First-principles data

Hf$_{3}$Ti$_{2}$Ga$_{3}$ (P6$_{3}$/mcm, No. 193), +1.6% biaxial strain in the (0001) plane, other dimensions held by r²SCAN (remark: doubtful) → near-Fermi-level density of states (DOS, window half-width ≈ 0.4 eV) 0.666 states/eV per atom, spin polarisation near the Fermi level -9.45 %
ordered Mo$_{0.5}$W$_{0.5}$N (P3m1, No. 156), +1% biaxial strain in the (10-10) plane by GGA-PBE → near-Fermi-level density of states (DOS, window half-width ≈ 0.4 eV) 0.477 states/eV per atom, E(ε) − E(0) 4.717 meV/atom, avg. in-plane stress (+ = tension) 7.377 GPa
Co$_{2}$NiPt$_{2}$CuAl$_{6}$ (Pmm2, No. 25) by r²SCAN → near-Fermi-level density of states (DOS, window half-width ≈ 0.4 eV) 0.342 states/eV per atom
NbWS3Te (Pm) by r2SCAN+rVV10 (remark: doubtful) → near-Fermi-level density of states (DOS, window half-width ≈ 0.4 eV) 0.470 states/eV per atom
Ga (R$\bar{3}$m, No. 166) by GGA-PBEsol → near-Fermi-level density of states (DOS, window half-width ≈ 0.4 eV) 0.272 states/eV per atom
W$_{2}$TiMoSe$_{8}$ (Pmm2, No. 25), at 0.5 GPa by r2SCAN+D3(BJ) → near-Fermi-level density of states (DOS, window half-width ≈ 0.4 eV) 0.244 states/eV per atom
In (R$\bar{3}$m, No. 166) by revPBE (remark: doubtful) → near-Fermi-level density of states (DOS, window half-width ≈ 0.4 eV) 0.489 states/eV per atom
CsCl-type MnHg by r²SCAN → near-Fermi-level density of states (DOS, window half-width ≈ 0.4 eV) 0.462 states/eV per atom, maximum spin magnetic moment on a single atom 4.154 μB; vs expt.: ordered moment 3.7 μB (powder, for Mn, neutron diffraction)
TaTiN$_{2}$ (P$\bar{6}$, No. 174) by GGA-PBE → near-Fermi-level density of states (DOS, window half-width ≈ 0.4 eV) 0.356 states/eV per atom
WRuIr$_{2}$O$_{8}$ (Cmmm, No. 65), -2% biaxial strain in the (100) plane by r²SCAN → near-Fermi-level density of states (DOS, window half-width ≈ 0.4 eV) 0.332 states/eV per atom, E(ε) − E(0) 19.15 meV/atom, avg. in-plane stress (+ = tension) -14.25 GPa
WNb3S7Se (P3m1) by PBE+D3(BJ) (remark: doubtful) → near-Fermi-level density of states (DOS, window half-width ≈ 0.4 eV) 0.532 states/eV per atom
SrMn$_{2}$As$_{2}$ (P$\bar{3}$m1, No. 164), no spin by GGA-PBEsol → near-Fermi-level density of states (DOS, window half-width ≈ 0.4 eV) 1.141 states/eV per atom
La2Ru3Fe3Si4 (P2/m) by GGA-PBE → near-Fermi-level density of states (DOS, window half-width ≈ 0.4 eV) 0.851 states/eV per atom, spin polarisation near the Fermi level -44.02 %, maximum spin magnetic moment on a single atom 1.534 μB
Zr$_{2}$Mo$_{2}$InTe$_{8}$ (Imm2, No. 44), +1% biaxial strain in the (001) plane by GGA-PBEsol → near-Fermi-level density of states (DOS, window half-width ≈ 0.4 eV) 0.373 states/eV per atom, maximum spin magnetic moment on a single atom 0.000 μB
Zn4Ga7Al (Amm2) by GGA-PBEsol → near-Fermi-level density of states (DOS, window half-width ≈ 0.4 eV) 0.323 states/eV per atom
Ag5CuSn6 (P-3m1), -1.5% biaxial strain in the (0001) plane, other dimensions held by PBE+D3(BJ) → near-Fermi-level density of states (DOS, window half-width ≈ 0.4 eV) 0.344 states/eV per atom, avg. in-plane stress (+ = tension) -2.826 GPa
TaNb$_{5}$N$_{6}$ (C2/m, No. 12), -1% biaxial strain in the (001) plane by optB88-vdW → near-Fermi-level density of states (DOS, window half-width ≈ 0.4 eV) 0.374 states/eV per atom
MnFe$_{3}$Ge$_{8}$ (C222, No. 21) by DFT-LDA → near-Fermi-level density of states (DOS, window half-width ≈ 0.4 eV) 0.594 states/eV per atom, spin polarisation near the Fermi level -20.78 %, maximum spin magnetic moment on a single atom 1.145 μB
K$_{10}$N$_{3}$Cl (P$\bar{6}$m2, No. 187) by r²SCAN → near-Fermi-level density of states (DOS, window half-width ≈ 0.4 eV) 0.467 states/eV per atom
HfTi$_{3}$AlN$_{3}$ (P$\bar{6}$m2, No. 187), -1% uniaxial strain along [11-20] by GGA-PBEsol → near-Fermi-level density of states (DOS, window half-width ≈ 0.4 eV) 0.277 states/eV per atom, E(ε) − E(0) 1.334 meV/atom, longitudinal stress in uniaxial tension (+) or compression (−) -3.594 GPa
TiSnSe$_{4}$ (Pmc2$_{1}$, No. 26) by GGA-PBEsol → near-Fermi-level density of states (DOS, window half-width ≈ 0.4 eV) 0.391 states/eV per atom
ordered Si$_{0.5}$Sn$_{0.5}$ (P$\bar{3}$m1, No. 164) by MS2 → near-Fermi-level density of states (DOS, window half-width ≈ 0.4 eV) 0.117 states/eV per atom
Ta$_{5}$NbN$_{6}$ (Pmm2, No. 25) by r²SCAN → near-Fermi-level density of states (DOS, window half-width ≈ 0.4 eV) 0.049 states/eV per atom
TiPdSi$_{2}$ (Pmc2$_{1}$, No. 26), +2% biaxial strain in the (010) plane by r²SCAN → near-Fermi-level density of states (DOS, window half-width ≈ 0.4 eV) 0.523 states/eV per atom